Simulation summary

Compound, Space group, Method, Remark, Total magnetic moment per atom [μ_B/atom]
cubic AuSbTe, No. 198, DFT (r2SCAN), -, 0.00
Ni7B3, P63mc, DFT (r2SCAN), -, 0.00
cubic Sc3Ni6Si2, No. 229, DFT (PBEsol), -, 0.00
tetragonal W9As, No. 129, DFT (r2SCAN), -, 0.00
Zr4C3S, P63/mmc, DFT (r2SCAN), -, 0.00
rhombohedral CsSc2Se4, No. 166, r2SCAN+rVV10, -, 0.00
monoclinic Li10Mg2O7, No. 12, hybrid DFT (HSE06), -, 0.00
tetragonal InGaTeO6, No. 102, r2SCAN+rVV10, -, 0.00
MgHf7O6N6, Pa-3, DFT (r2SCAN), -, 0.00
monoclinic NbMo2O8F, No. 11, HSE06+D3, -, 0.00
rhombohedral LiLuO2, No. 166, DFT (r2SCAN), -, 0.00
cubic Ca3Mg3Te2O12, No. 230, DFT (r2SCAN), -, 0.00
tetragonal RaHfS3, No. 140, r2SCAN+rVV10, -, 0.00
monoclinic SrCu2ThS4, No. 10, DFT (r2SCAN), -, 0.00
triclinic Ba15BiCu8W8O48, No. 1, r2SCAN+U, the magnetic order is undecided, 0.09
rhombohedral Sc2ZrN2, No. 166, r2SCAN+rVV10, -, 0.00